Q: What does r²SCAN give for an oxygen substitutional on carbon next to interstitial hydrogen (O_C–H_i) in 4H-SiC (4H polytype, charge -1, on the C site with 4 Si at 1.89 Å, atom: O with 2 Si at 1.63 to 1.70 Å, part of the defect)?
A: The ground-state partial charge on oxygen from Bader analysis is -1.66 e.

Task: estimate the r²SCAN result for a tantalum substitutional on hafnium next to an yttrium substitutional on hafnium (Ta_Hf–Y_Hf) in HfZrO4 (Pc) (defect with net charge 0 in the polar orthorhombic polymorph, (001) planes occupied alternately by hafnium and zirconium).
Answer: Bader charge of one O atom 3.2 Å from the defect center -1.30 e, Bader charge of one O atom 3.7 Å from the defect center -1.30 e, Bader charge of one O atom 3.8 Å from the defect center -1.33 e, mean QTAIM charge q(O) of 2 atoms 3.9 Å from the centre of the defect -1.34 e and Bader charge of one O atom 4.0 Å from the defect center -1.35 e

Q: What does r²SCAN give for a fluorine substitutional on oxygen next to a lutetium substitutional on hafnium (F_O–Lu_Hf) in m-HfO2 (O site (3 × Hf, 2.04–2.14 Å), q = 0)?
A: The Bader charge of one O atom 3.1 Å from the defect center is -1.31 e, the mean QTAIM charge q(O) of 2 atoms 3.3 Å from the centre of the defect is -1.36 e, the Bader charge of one O atom 3.4 Å from the defect center is -1.36 e, the q_Bader(O) at 3.6 Å from the defect centre (mean of 2 atoms, lower-valued of 2 distinct sets there) is -1.33 e, the Bader charge of one O atom 3.6 Å from the defect center (higher value of the 2 types at that distance) is -1.30 e and the Bader charge of one O atom 4.8 Å from the defect center is -1.35 e.

Q: What does r2SCAN on r2SCAN+rVV10 geometries give for a surface O atom (bonded to H and Si, and to Ti of the adsorbate; 3.3 Å below the adsorbate-free surface's top heavy atom) beside intact adsorbed TiBr4 on trimethylsilylated α-cristobalite SiO2(101) (2.4 OSiMe3/nm², 2.4 OH/nm²) (at a coverage of 0.61/nm²) (remark: one of several forms of this termination)?
A: The initial-state Bader charge of O (no core hole) is -1.48 e and the Bader charge of O with the core hole (hole charge included) is -1.09 e.

Q: What does r2SCAN on r2SCAN+rVV10 geometries give for an O atom (bonded to C, and to Co of the surface; one of 2 alike) of intact adsorbed CoCp(CO)2 on adsorbate-free Co(0001) (at a coverage of 1.19/nm²)?
A: The initial-state Bader charge of O (no core hole) is -1.15 e, the Bader charge of O with the core hole (hole charge included) is -0.77 e and the ΔN_Bader of the adsorbate (core-hole state minus ground state, overestimates charge transfer) is 0.86.

Task: estimate the r2SCAN on r2SCAN+rVV10 geometries result for an O atom (bonded to C, and to Ga of the surface; accepting an H bond from O) of intact adsorbed HCOOH on hydroxylated (010) face of beta-Ga2O3 bearing 5.8 terminal and 5.8 bridging OH groups per square nanometer (at a coverage of 0.73/nm²) (remark: partly dissociated, with a bond stretched by over 18%; at best metastable, as a reacted form is lower).
Answer: initial-state Bader charge of O (no core hole) -1.25 e, Bader charge of O with the core hole (hole charge included) -0.73 e and ΔN_Bader of the adsorbate (core-hole state minus ground state, overestimates charge transfer) 0.19

Task: estimate the r²SCAN result for a silicon substitutional on zirconium next to a strontium substitutional on zirconium (Si_Zr–Sr_Zr) in m-ZrO2 (charge -2, atom: O with 1 Si at 1.61 Å, 1 Zr at 2.22 Å and 1 Sr at 2.43 Å, 1.6 Å from the defect).
Answer: ground-state partial charge on oxygen from Bader analysis -1.51 e and shift in the QTAIM atomic charge of O from its value in the defect-free crystal -0.21 e

Task: estimate the r2SCAN on r2SCAN+rVV10 geometries result for a surface O atom (bonded to 3 La, and to Si of the adsorbate; 0.1 Å below the adsorbate-free surface's top heavy atom) beside reacted SiMe3Cl (split into C3H9Si (on O) and Cl (on La)) on hydroxylated hexagonal La2O3(0001), with 10.0 OH per nm² (coverage 0.83 per nm²) (remark: one of several forms of this termination; the surface is metastable, as it has a lower form; other products may be lower; a little less sure, as it converged slowly).
Answer: Bader charge of O with the core hole (hole charge included) -0.91 e

Task: estimate the r2SCAN on r2SCAN+rVV10 geometries result for an O atom (bonded to C, and to Ru of the surface; one of 4 alike) of intact adsorbed dicobalt hexacarbonyl tert-butylacetylene on adsorbate-free Ru(0001) (at a coverage of 0.63/nm²) (remark: partly dissociated, with a bond stretched by over 18%).
Answer: initial-state Bader charge of O (no core hole) -1.10 e, Bader charge of O with the core hole (hole charge included) -0.74 e, ΔN_Bader of the adsorbate (core-hole state minus ground state, overestimates charge transfer) 0.88 and range (max − min) of O 1s shifts over like atoms in the initial-state approximation 0.14 eV

Task: estimate the r2SCAN on r2SCAN+rVV10 geometries result for an O atom (in CH2O; bonded to H and C, and to Ta of the surface) of reacted HCOOH (split into CH2O (on Ta) and O (on Ta)) on bare θ-TaN(0001), ending in Ta (at a coverage of 1.12/nm²) (remark: the surface is metastable, as it has a lower form; other products may be lower).
Answer: initial-state Bader charge of O (no core hole) -1.17 e, Bader charge of O with the core hole (hole charge included) -0.84 e and ΔN_Bader of the adsorbate (core-hole state minus ground state, overestimates charge transfer) 0.73

Task: estimate the r2SCAN on r2SCAN+rVV10 geometries result for an O atom (bonded to O, and to As of the surface) of intact adsorbed O2 on bare In0.5Ga0.5As(110) (coverage 0.69 per nm²) (remark: the alloy is an ordered stand-in; a bond of the surface opens).
Answer: initial-state Bader charge of O (no core hole) -0.60 e

Q: What does r²SCAN give for an O atom (bonded to 3 Hf at 2.02 to 2.17 Å; 3.8 Å into the amorphous HfO2 from the electrode's outer plane) in a stack of TiN(111)/a-HfO2/TiN(111) stack with 5.2 extra O atoms per nm² (remark: one small model of the interface; the stack has a lower, rebuilt form)?
A: The ground-state atoms-in-molecules (AIM) charge on O is -1.35 e and the number of electrons gained by the core-ionized atom in bands within ~1 eV of EF is 0.00.

Task: estimate the r2SCAN on r2SCAN+rVV10 geometries result for an O atom (bonded to H and C; donating an H bond to O) of intact adsorbed hexafluoroacetylacetone (enol) on adsorbate-free Pt(111) (at a coverage of 0.94/nm²).
Answer: initial-state Bader charge of O (no core hole) -1.19 e, Bader charge of O with the core hole (hole charge included) -0.77 e and ΔN_Bader of the adsorbate (core-hole state minus ground state, overestimates charge transfer) 0.69

Task: estimate the r²SCAN result for a hafnium substitutional on aluminum next to a strontium substitutional on lanthanum (Hf_Al–Sr_La) in rhombohedral LaAlO3 (R-3c) (defect charge of 0).
Answer: Bader charge of one O atom 1.6 Å from the defect center -1.46 e, Bader charge of one O atom 1.8 Å from the defect center -1.46 e, Bader charge of one O atom 1.9 Å from the defect center -1.46 e, Bader charge of one O atom 3.0 Å from the defect center -1.57 e, mean QTAIM charge q(O) of 2 atoms 3.1 Å from the centre of the defect -1.56 e and Bader charge of one O atom 3.2 Å from the defect center -1.46 e

Q: What does r2SCAN on r2SCAN+rVV10 geometries give for a surface O atom (bonded to H and Al; accepting an H bond from O; level with the adsorbate-free surface's top heavy atom; one of 2 alike) beside reacted Hf(NMe2)4 (turned into C8H26HfN4 (with H2 from the slab, on O)) on AlN(0001), with OH on three in four of the top Al atoms and H2O on the rest (coverage 1.00 per nm²) (remark: the slab has an unscreened polarization field; the surface is metastable, as it has a lower form; other products may be lower)?
A: The initial-state Bader charge of O (no core hole) is -1.46 e, the Bader charge of O with the core hole (hole charge included) is -0.88 e and the range (max − min) of O 1s shifts over like atoms in the initial-state approximation is 0.16 eV.

Task: estimate the r²SCAN result for a magnesium substitutional on aluminum next to a zirconium substitutional on aluminum (Mg_Al–Zr_Al) in α-Al2O3 (R-3c) (charge 0, atom: O with 2 Al at 1.81 to 1.91 Å, 1 Zr at 1.95 Å and 1 Mg at 2.13 Å, 2.0 Å from the defect).
Answer: ground-state partial charge on oxygen from Bader analysis -1.51 e and shift in the QTAIM atomic charge of O from its value in the defect-free crystal 0.16 e

Task: estimate the r2SCAN on r2SCAN+rVV10 geometries result for an O atom (in Cl2MoO2; bonded to Mo) of reacted MoO2Cl2 (inserted into a surface Ge-Ge bond) on Ge(100)-(2×1), with one H on each dimer atom (coverage 0.78 per nm²) (remark: other products may be lower).
Answer: initial-state Bader charge of O (no core hole) -0.74 e

Q: What does r2SCAN on r2SCAN+rVV10 geometries give for an O atom (in HO2; bonded to O, and to Sn of the surface; accepting an H bond from O) of the adsorbed product of the step OH* + H2O2 → OOH* + H2O on hydroxylated rutile SnO2(110), with 4.7 terminal OH and 4.7 bridging OH per nm² (coverage 0.78 per nm²) (remark: the product may have lower forms)?
A: The initial-state Bader charge of O (no core hole) is -0.61 e, the Bader charge of O with the core hole (hole charge included) is -0.30 e and the ΔN_Bader of the adsorbate (core-hole state minus ground state, overestimates charge transfer) is 0.36.

Task: estimate the r2SCAN on r2SCAN+rVV10 geometries result for a surface O atom (bonded to H and 2 Zn; accepting an H bond from O; 0.1 Å above the adsorbate-free surface's top heavy atom; one of 2 alike) beside intact adsorbed Hf(NMe2)4 on hydroxylated wurtzite ZnO(0001), with 5.6 bridging OH per nm² (coverage 0.92 per nm²) (remark: the slab has an unscreened polarization field; a bond of the surface opens).
Answer: initial-state Bader charge of O (no core hole) -1.26 e, Bader charge of O with the core hole (hole charge included) -0.83 e and range (max − min) of O 1s shifts over like atoms in the initial-state approximation 0.09 eV

Task: estimate the r2SCAN on r2SCAN+rVV10 geometries result for an O atom (in H2O, which has no bond to the surface; bonded to 2 H; accepting an H bond from N, donating an H bond to O) of reacted H2O2 (split into O (on Ti) and H2O (with no bond to the surface)) on NH-terminated TiN(111) (1 ML of NH on the sites of the next N layer) (at a coverage of 1.08/nm²) (remark: an idealized termination; other products may be lower).
Answer: initial-state Bader charge of O (no core hole) -1.32 e